Simulation summary

amorphous InGaZnO4 (cooled at 3 K/ps), O atom (bonded to 1 In, 2 Ga and 1 Zn; 3.60 Å from the defect) at interstitial H (charge -1; as H on metal; nearest metals Zn at 1.7 Å, In at 2.0 Å, Ga at 2.4 Å, Zn at 3.0 Å and Ga at 3.1 Å) / r²SCAN (remark: such values missed their lab check; a learned potential made the glass; usually not the lowest form at this charge) / electric quadrupole coupling constant C_Q of the O-17 nucleus: 4.36 MHz / asymmetry parameter of the nuclear quadrupole interaction: 0.69